Computed values

- ScBO$_{3}$ (10$\bar{1}$4) [R$\bar{3}$c]/ScAlO$_{3}$ (100) [Pnma] interface: r²SCAN+rVV10 with HSE06 band edges valence band offset E$_{v}$(film) − E$_{v}$(substrate) -0.30 eV, conduction band offset E$_{c}$(film) − E$_{c}$(substrate) -0.52 eV
- LaTe (100) [Fm$\bar{3}$m]/Cu$_{3}$NbS$_{4}$ (110) [P$\bar{4}$3m] Schottky contact: r²SCAN+rVV10 with HSE06 band edges (remark: this method failed a lab check: a barrier's change between two metals on one substrate) Φ$_{Bn}$ 0.58 eV, Φ$_{Bp}$ 2.00 eV
- LaSi$_{2}$/ZnTe (001) contact: DFT-r2SCAN interfacial energy -0.59 J/m²
- Ir$_{2}$P/GaN (0001) contact: r²SCAN with HSE06 band edges (remark: this method failed its lab check) Φ$_{Bn}$ 1.04 eV, Φ$_{Bp}$ 2.11 eV
- HfMo$_{2}$ (100) [Fd$\bar{3}$m] on YSe (100) [Fm$\bar{3}$m]: r²SCAN+rVV10 interfacial work of separation 2.11 J/m², shortest film–substrate distance 2.54 Å, work function difference (film minus the substrate) 1.00 eV
- V/Ge (001) contact: DFT-r2SCAN interfacial energy 0.31 J/m²
- film of TiN (001) on scheelite-structured LiYF$_{4}$ (112): r²SCAN+rVV10 with HSE06 band edges Φ$_{Bn}$ 2.75 eV
- Pt(111) on ZnWO4(010) (wolframite structure): r²SCAN+rVV10 (remark: this method failed a lab check: a work of adhesion's change between two substrates) interfacial work of separation 0.82 J/m², work of adhesion (capped at twice the metal surface energy) 0.82 J/m², contact angle θ 128 °